Computed values

LaNb2Ru3 (space group P4/mmm) (+2.4% biaxial strain in the (100) plane, other dimensions held) was studied in hybrid DFT (HSE06) (remark: without LO-TO splitting), where its highest optical phonon frequency at Γ equals 281 cm^-1.
Within GFN1-xTB (tight binding), CGe2Si2 (space group #44) (remark: without LO-TO splitting) is found to have a highest optical phonon frequency at Γ of 517 cm^-1.
CrMoPd8 (space group #83) (on the lattice of CrMoNi8) was studied in DFT (r2SCAN) (remark: without LO-TO splitting), where its highest optical phonon frequency at Γ equals 401 cm^-1.
Within DFT-PBEsol, Cu2ZnGeTe4 (space group #121) (remark: without LO-TO splitting) is found to have a highest optical phonon frequency at Γ of 221 cm^-1.
La6Al2O (space group #225) (+1.5% uniaxial strain along [110]) was studied in hybrid DFT (HSE06) (remark: without LO-TO splitting), where its highest optical phonon frequency at Γ equals 304 cm^-1.
KLi2F3 (space group #139) was studied in PET-MAD-S 1.6 (machine-learned potential) (remark: without LO-TO splitting), where its highest optical phonon frequency at Γ equals 500 cm^-1.
Within rVV10, ZnBiI (space group Cmcm) (remark: without LO-TO splitting) is found to have a highest optical phonon frequency at Γ of 175 cm^-1.
Within hybrid DFT (HSE06), Hf2ZrCuN (space group P4/mmm) (remark: without LO-TO splitting) is found to have a highest optical phonon frequency at Γ of 625 cm^-1.
In3Al2P2As3 (space group #44) was studied in DFT-PBEsol (remark: without LO-TO splitting), where its highest optical phonon frequency at Γ equals 390 cm^-1.
Within DFT-PBEsol, InGa3AsBi3 (space group #38) (on the lattice of InAl3AsBi3) (remark: without LO-TO splitting) is found to have a highest optical phonon frequency at Γ of 211 cm^-1.
Ba2Rh (space group #186) was studied in PET-OMat-S (machine-learned potential) (remark: without LO-TO splitting), where its highest optical phonon frequency at Γ equals 94 cm^-1.
Sn3HfO8 (space group P-4m2) (at 2.5 GPa) was studied in PET-MAD-S 1.6+D3(BJ) (machine-learned potential) (remark: without LO-TO splitting), where its highest optical phonon frequency at Γ equals 781 cm^-1.